DFT results

The point defect As_S in 2H-MoS2 (space group P63/mmc) (+1.5% biaxial strain in the (0001) plane, 1/16 doping) was studied in vdW-DF-cx, where its calculated energy of the lowest unoccupied state relative to the highest occupied state equals 0.000 eV.
The (100) surface of HfO2 (space group Pca21) (t_film = 10.4 Å) was studied in revTPSS (remark: doubtful: it includes the strain energy of another functional's geometry), where its surface energy per unit area equals 1.59 J/m².
The (001) surface of β-tin Si (t_film = 16.5 Å) was studied in revPBE, where its work function Φ equals 4.17 eV. When Si (Fd-3m) is measured, the work function is 4.85 eV (single crystal, (001) face, 2x1 reconstructed clean surface).
Within HSE06@PBE, a two-dimensional crystal of HfSSe (space group P3m1) (5-layer-thick film) (remark: doubtful: the k-mesh, or the interpolation on it, may be too coarse) is found to have a calculated band gap E_g of 1.31 eV.
The (11-20) surface of GaAlO3 (space group R3c) (9.9 Å film) was studied in MACE-MPA-0 (machine-learned potential), where its surface energy per unit area equals 1.57 J/m².
Hf2ZrS6 (space group C2/m) was studied in MACE-MPA-0+D3(BJ) (machine-learned potential), where its modulus of rigidity (Hill average) equals 25.27 GPa and its VRH Young's modulus equals 64.27 GPa.
Within DFT-LDA, the point defect V_Si^{0} in Ti2CSi (space group Pmm2) ((001) biaxial strain ε = +0.8% (indexed on the ordered crystal's axes), 32 atoms per cell) is found to have a density of states within about 0.4 eV of the Fermi energy of 0.713 states/eV per atom.
Li substituting for Be in wurtzite BeO (space group P63mc) (under +2.4% of biaxial strain in the (0001) plane, 12.5% Li) was studied in MS2, where its net spin magnetic moment per cell equals 1 Bohr magnetons and its maximum local spin moment equals 0.165 Bohr magnetons.